Calculated properties

DFT-PBEsol gives simple cubic Bi a ρ of 10.37 g cm⁻³, a mean nearest-neighbour (NN) spacing of 3.222 Å, a cell length a of 3.222 Å and an avg. NN distance at the Bi site (6 neighbors) of 3.222 Å. Experimentally, Bi (rhombohedral, R-3m) has a density of 9.8 g/cm³ (298 K).

DFT-PBE gives Ge2Si3C5 in P3m1 (-3% biaxial strain in the (0001) plane) a strain perpendicular to the (0001) plane of 0.677 %.